Computed values

| formula | case | theory | remark | Ga-69 isotropic HFCC [MHz] | principal value of A(⁶⁹Ga) with the smallest magnitude [MHz] | gallium-69 principal hyperfine parameter A of intermediate magnitude [MHz] | largest-magnitude principal component of the gallium-69 hyperfine interaction [MHz] |
|---|---|---|---|---|---|---|---|
| amorphous In-Ga-Zn-O (In:Ga:Zn = 1:4:1) | Ga atom (neighbours O at 1.91, 1.91, 1.94, 1.98 and 2.00 Å; nearest metal Ga at 2.91 Å; 4.72 Å from the defect) at an O vacancy (charge +1; the missing O was bonded to 3 Ga; nearest metals Ga at 1.8 Å, Ga at 2.0 Å, Ga at 2.2 Å, Ga at 3.1 Å and Zn at 3.1 Å) | HSE06 on r2SCAN geometries | not checked against measurements; a learned potential made the glass; it may ionize in a larger cell; this method's Ga and In couplings were 30 to 70% too small in two measured radicals; the isotropic part lacks core polarization; this form is never the stable one in HSE06 | 162 | 158 | 158 | 169 |